compound & symmetry & case & method & remark & calculated energy band gap [eV] & measured \\
\hline
BiAlO3 & Pcca & - & HISS+SOC & - & 3.9 & - \\
RhNiCu$_{2}$(100) surface & I$\bar{4}$m2, no. 119 & 5.5 Å film & HSE & - & 0.0 & - \\
CaYAgS$_{3}$ & P2$_{1}$/m, no. 11 & - & HSE & - & 2.0 & - \\
ScTiIrNi(110) surface & F$\bar{4}$3m, no. 216 & 6.6 Å film & GGA-PBEsol & - & 0.0 & - \\
CaTl$_{2}$Br$_{4}$(001) surface & C2/m, no. 12 & 15.8 Å film & HSE & - & 4.4 & - \\
Nb$_{8}$Ir(001) surface & Fmmm, no. 69 & 13.7 Å film & PBEsol+DMFT & - & 0.0 & - \\
Al2PSb & I-42d & (110) surface, 4.1 Å film & r²SCAN & - & 2.2 & - \\
BaV$_{2}$O$_{6}$(010) surface & P2$_{1}$/c, no. 14 & 10.6 Å film & HSE & - & 3.6 & - \\
CaAgTeF & P4/nmm, no. 129 & - & SOGGA11-X & - & 3.8 & - \\
CdS(11$\bar{2}$0) surface & R3m, no. 160 & 6.2 Å film & N12-SX & - & 3.0 & bulk CdS (greenockite, P63mc): band gap 2.4 eV \\
CoVO$_{4}$(001) surface & C2/m, no. 12 & 5.9 Å film & HSE & - & 1.6 & - \\
Mg$_{5}$VO$_{6}$(010) surface & C2/m, no. 12 & 4.5 Å film & HSE & - & 0.0 & - \\
ZrCrGe & P$\bar{6}$2m, no. 189 & - & HSE & - & 0.0 & - \\
SiSn(100) surface & C2, no. 5 & 13.2 Å film, hydrogen-capped & vdW-DF3-opt1 & - & 1.1 & - \\
YPd$_{2}$Ge$_{2}$(100) surface & I4/mmm, no. 139 & 8.4 Å film & r²SCAN+SOC & - & 0.0 & - \\
Mg3BN3 & P4/mmm & (110) surface, 10.9 Å film & HSE & - & 1.5 & - \\
YGe$_{2}$NbO$_{6}$(010) surface & Amm2, no. 38 & 6.2 Å film & HISS & - & 4.5 & - \\
NaZnAsO$_{4}$(100) surface & I$\bar{4}$, no. 82 & 12.8 Å film & DFT-LDA & - & 2.4 & - \\
YSc$_{3}$Rh$_{4}$Te$_{4}$ & P$\bar{4}$3m, no. 215 & - & GW (G0W0@HSE06) & - & 0.8 & - \\
BaZnAlSi2 & I-4m2 & (100) surface, 6.7 Å film & HSE & - & 0.0 & - \\
Ti3Pt2NiGe3 & P3m1 & (11-20) surface, 6.2 Å film & GGA-PBEsol & - & 0.0 & - \\
ZnGeN$_{2}$(110) surface & I$\bar{4}$2d, no. 122 & 9.6 Å film & HSEsol & - & 2.6 & bulk ZnGeN2 (Pna21): band gap 3.3 eV (approximate value) \\
Ti$_{3}$In$_{3}$Al$_{2}$ & - & film, in (10$\bar{1}$0) orientation,, about 13 Å thick (on the ordered crystal's own axes) & HSE & - & 0.0 & - \\
Mn$_{2}$Fe$_{3}$Ni$_{2}$ & C2/m, no. 12 & - & SCAN+rVV10 & not the ground state & 0.0 & - \\